Q: What does GGA-PBE give for the (010) orthorhombic NiRuGe$_2$ surface (#31) (d$_{slab}$ = 11.3 Å)?
A: The surface energy per unit area is 2.18 J/m².